transition-state theory on HSE06-D3(BJ)//r2SCAN+rVV10 predicts that the reaction NH3(g) → NH2* + H* (dissociative adsorption; NH2 goes to the Ge atom and H to the Sn atom) at neighbouring atoms of two dimers in one row (bare Ge and bare Sn) on unpassivated, adsorbate-free Ge(001) surface, 2×1 (2.56 nm² surface cell) (remark: r2SCAN+rVV10 missed its lab check on barriers) has a lg(r/s⁻¹) per free surface site, gas → TS, 1 Torr, 300 °C of -1.8, a lg(r/s⁻¹) per free surface site, gas → TS, 1 Torr, 400 °C of -1.2, a lg(r/s⁻¹) per free surface site, gas → TS, 1 Torr, 500 °C of -0.8, a log k (base 10, s⁻¹) referenced to the adsorbed state, T = 300 °C of -0.9, a log k (base 10, s⁻¹) referenced to the adsorbed state, T = 400 °C of 1.1 and a log k (base 10, s⁻¹) referenced to the adsorbed state, T = 500 °C of 2.5.
transition-state theory on ωB97M-V//r2SCAN+rVV10 predicts that the etch step CF3I(g) → CF3 (on 1 O) + I (on 2 Hf), with the surface's O-Hf and Hf-O formed, and O-Hf and Hf-O parted (CF3I breaking its C-I bond) on clean (001) facet of m-HfO2 (1.06 nm² surface cell) (remark: not checked against measurements; the surface is metastable, as it has a lower form) has a log10 of the pseudo-first-order rate constant in s⁻¹ per free site, from the gas at 1 Torr and 250 °C of -11.8, a log10 of the pseudo-first-order rate constant in s⁻¹ per free site, from the gas at 1 Torr and 600 °C of -6.5, a common logarithm of the elementary-step rate constant in s⁻¹ at 25 °C, referenced to the adsorbed state of -21.4, a common logarithm of the elementary-step rate constant in s⁻¹ at 250 °C, referenced to the adsorbed state of -6.9 and a common logarithm of the elementary-step rate constant in s⁻¹ at 600 °C, referenced to the adsorbed state of 0.8.